DFT results

According to transition-state theory on r²SCAN+rVV10, the reaction Ru(tmm)(CO)3 → Ru(tmm)(CO)2* + CO* (Ru(tmm)(CO)3 = tricarbonyl(trimethylenemethane)ruthenium) at a full inhibitor layer of pyridine (bound by pyridine → pyridine*; 2.5 per nm²), less one molecule per cell, on clean Ru(0001) (1.57 nm² cell, gas at 10 Pa) (remark: not checked against measurements; with estimated vibrations) has a log10 of the net rate per site in s⁻¹ at 150 °C, ignoring competing reactions of 4.2, a log10 of the net rate per site in s⁻¹ at 250 °C, ignoring competing reactions of 4.2 and a log10 of the net rate per site in s⁻¹ at 350 °C, ignoring competing reactions of 4.0.